According to r²SCAN, Co migration by the vacancy mechanism in Pd2Si in P-62m (on Pd's site, paired with a vacancy of Pd) (remark: not checked against measurements) has a binding energy of the solute–vacancy pair (positive values mean binding) of 0.10 eV. At the optB86b-vdW on r2SCAN geometries level, Ta migration by the vacancy mechanism in ScAl in Pm-3m (on Sc's site, paired with a vacancy of Sc) (remark: not checked against measurements) shows a binding energy of the solute–vacancy pair (positive values mean binding) of 0.18 eV. At the r²SCAN level, vacancy-mediated migration of Mn in IrO₂ in P4₂/mnm (substitutional on the Ir site, paired with V_Ir) (remark: not checked against measurements) shows a binding energy of the solute–vacancy pair (positive values mean binding) of 0.07 eV. According to r²SCAN, Ir migration by the vacancy mechanism in MoP in P-6m2 (on Mo's site, paired with a vacancy of Mo) (remark: not checked against measurements; a structure wasn't relaxed in its final electronic state) has a binding energy of the solute–vacancy pair (positive values mean binding) of 0.32 eV. At the optB86b-vdW on r2SCAN geometries level, vacancy-mediated migration of Ag in Mo₃Si in Pm3̄n (substitutional on the Mo site, paired with V_Mo) (remark: not checked against measurements) shows a binding energy of the solute–vacancy pair (positive values mean binding) of 1.47 eV. At the r²SCAN level, vacancy-mediated migration of In in Ni₃Si in Pm3̄m (In substituting for Ni together with an Ni vacancy as the initial state, whose lowest-energy solute-vacancy complex places In on an Si site) (remark: not checked against measurements; the host rearranges differently round the pair and the lone vacancy) shows a binding energy of the solute–vacancy pair (positive values mean binding) of 0.64 eV. According to r²SCAN, vacancy-mediated migration of Pt in Ni₂Al₃ in P3̄m1 (substitutional on the Al site, paired with V_Al) (remark: not checked against measurements; the host rearranges differently round the pair and the lone vacancy; in the lowest pair an atom of Ni has filled the Al vacancy and left its own site empty) has a binding energy of the solute–vacancy pair (positive values mean binding) of 0.42 eV. At the r²SCAN level, vacancy-mediated migration of Si in MoC in P6̄m2 (substitutional on the C site, paired with V_C) (remark: not checked against measurements) shows a binding energy of the solute–vacancy pair (positive values mean binding) of 0.19 eV. At the r²SCAN level, vacancy-mediated migration of Ga in NbN in P6̄m2 (substitutional on the Nb site, paired with V_Nb) (remark: not checked against measurements) shows a binding energy of the solute–vacancy pair (positive values mean binding) of 0.51 eV. According to RPBE on r2SCAN geometries, Mn migration by the vacancy mechanism in NbSi2 in P6222 (on Nb's site, paired with a vacancy of Nb) (remark: not checked against measurements) has a binding energy of the solute–vacancy pair (positive values mean binding) of 0.25 eV. At the PBEsol on r2SCAN geometries level, vacancy-mediated migration of Sc in Ti₂N in P4₂/mnm (substitutional on the Ti site, paired with V_Ti) (remark: not checked against measurements) shows a binding energy of the solute–vacancy pair (positive values mean binding) of 0.08 eV. According to RPBE on r2SCAN geometries, vacancy-mediated migration of Sb in Ti₃SiC₂ in P6₃/mmc (substitutional on the Si site, paired with V_Si) (remark: not checked against measurements) has a binding energy of the solute–vacancy pair (positive values mean binding) of 0.09 eV. According to RPBE on r2SCAN geometries, vacancy-mediated migration of Ca in HfN in Fm3̄m (substitutional on the Hf site, paired with V_Hf) (remark: not checked against measurements) has a binding energy of the solute–vacancy pair (positive values mean binding) of 0.03 eV. At the PBEsol on r2SCAN geometries level, vacancy-mediated migration of Ge in IrAl in Pm3̄m (substitutional on the Ir site, paired with V_Ir) (remark: not checked against measurements) shows a binding energy of the solute–vacancy pair (positive values mean binding) of 0.04 eV. At the r²SCAN level, vacancy-mediated migration of Sb in WC in P6̄m2 (substitutional on the W site, paired with V_W) (remark: not checked against measurements) shows a binding energy of the solute–vacancy pair (positive values mean binding) of 0.64 eV. At the r²SCAN level, vacancy-mediated migration of Zr in AuAl₂ in Fm3̄m (substitutional on the Al site, paired with V_Al) (remark: not checked against measurements) shows a binding energy of the solute–vacancy pair (positive values mean binding) of 0.22 eV.